Calculated properties

Formula & Space group & Method & Computed band gap [eV] & measured \\
\hline
2H-AlP & - & TASK & 2.97 & AlP (F-43m): band gap 2.4 eV (300 K) \\
Rh₃Zn & #221 & DFT-PBEsol & 0.00 & - \\